{"formula": "(11-20) Cd3STe2 surface", "sg": "P3m1", "case": "6.6 Å thin film", "xc": "HISS", "computed VBM–CBM gap [eV]": 2.63}
{"formula": "magnesium bismuthide (Mg3Bi2)", "sg": "R-3c", "case": "(0001) slab, 17.2 Å thin film", "xc": "WC", "computed VBM–CBM gap [eV]": 0.33, "experiment": "Mg3Bi2 (amorphous): optical gap = 0.42 eV (film, annealed at 200 K, 40.4 at.% Bi, optical absorption)"}
{"formula": "Bi2Ni2ZrMg", "sg": "I-42d", "xc": "r2SCAN", "computed VBM–CBM gap [eV]": 0.28}
{"formula": "(11-20) B4P2AsSb surface", "sg": "R3m", "case": "6.7 Å thin film", "xc": "HISS", "computed VBM–CBM gap [eV]": 1.35}
{"formula": "AcSbOSe2", "sg": "P4/nmm", "case": "free-standing 2D crystal, 1L nanosheet", "xc": "HSE06+D3(BJ)", "computed VBM–CBM gap [eV]": 0.40}
{"formula": "Ti2InAl", "sg": "P4/mmm", "xc": "HSE06", "computed VBM–CBM gap [eV]": 0.00}
{"formula": "Hg2Mg3SeTe4", "sg": "Cm", "xc": "M05", "computed VBM–CBM gap [eV]": 2.43}
{"formula": "Zr2TiPtS8", "sg": "P2/m", "xc": "PBEsol0", "computed VBM–CBM gap [eV]": 1.97}
{"formula": "Cu4Ni2SiGeO10", "sg": "Cm", "xc": "HSE06", "computed VBM–CBM gap [eV]": 2.94}
{"formula": "LiScI4", "sg": "C2/m", "case": "sheet, 4 layers", "xc": "sX-LDA", "computed VBM–CBM gap [eV]": 2.32}
{"formula": "GaAgScLa", "sg": "F-43m", "xc": "HSE06", "computed VBM–CBM gap [eV]": 0.00}
{"formula": "NbMo3WAl", "sg": "Cm", "xc": "HSE06", "computed VBM–CBM gap [eV]": 0.00}
{"formula": "PbSn2Se2Te", "sg": "P3m1", "case": "(11-20) surface, 4.3 Å film", "xc": "HISS+SOC", "computed VBM–CBM gap [eV]": 1.64}
{"formula": "Zr2ZnSi", "sg": "Amm2", "xc": "HSE06", "computed VBM–CBM gap [eV]": 0.00}
{"formula": "(010) InGeTe3 surface", "sg": "P2_1/m", "case": "8.5 Å thin film", "xc": "HSE06", "computed VBM–CBM gap [eV]": 0.00}
{"formula": "(110) Ga2Pd3Mg3 surface", "sg": "Cmcm", "case": "7.7 Å thin film", "xc": "HSE06", "computed VBM–CBM gap [eV]": 0.00}
{"formula": "Ni2Co2GeSi3", "sg": "Fmm2", "xc": "LDA", "computed VBM–CBM gap [eV]": 0.00}
{"formula": "TeSe2", "sg": "R-3m", "xc": "HSE06+D3", "computed VBM–CBM gap [eV]": 0.51}
{"formula": "(110) Mo3WNb surface", "sg": "I4mm", "case": "6.7 Å thin film", "xc": "HSE06", "computed VBM–CBM gap [eV]": 0.00}
{"formula": "HfZr2Ti2N5", "sg": "I4mm", "xc": "HSE06", "computed VBM–CBM gap [eV]": 0.00}
{"formula": "(110) In2AgSc3 surface", "sg": "P4/mmm", "case": "4.7 Å thin film", "xc": "HISS", "computed VBM–CBM gap [eV]": 0.00}
{"formula": "CsInBr3", "sg": "P-1", "case": "(010) surface, 22.5 Å film", "xc": "HISS", "computed VBM–CBM gap [eV]": 4.07}
{"formula": "In2AlN2As", "sg": "Imm2", "case": "(100) surface, 7.3 Å film", "xc": "rev-vdW-DF2", "computed VBM–CBM gap [eV]": 0.76}
{"formula": "GaAlS2Se", "sg": "Cc", "xc": "HSE06", "computed VBM–CBM gap [eV]": 3.63}